First-principles data

We ran rVV10 on IrMn in P4/mmm (under +3.6% shear between [110] and [001]) and found that its theoretical bandgap energy is 0.0 eV. We ran revTPSS on Cu2InBSe4 in Fmm2 (remark: doubtful: it includes the strain energy of another functional's geometry) and found that its energy relative to the ordered I$\bar{4}$ structure is -5.469 meV per atom. When Mo$_{3}$VS$_{8}$ in P$\bar{6}$m2 (at 3 GPa) is calculated with LDA, the magnetic moment is 0.0 μB/atom. When Zr$_{4}$SnS$_{7}$Se$_{3}$ in P3m1 is calculated with PET-OMAD-S+D3(BJ) (machine-learned potential), the Hill shear modulus is 30.49 GPa, the Hill Young's modulus E$_{H}$ is 75.10 GPa, the C$_{11}$ is 128.8 GPa, the C$_{12}$ is 31.43 GPa, the C$_{13}$ is 16.93 GPa and the C$_{33}$ is 62.01 GPa.